Formula & Space group & Theory & Theoretical band gap [eV] \\
\hline
C6H4Cl2O2S & No. 14 & HSE06 & 4.2 \\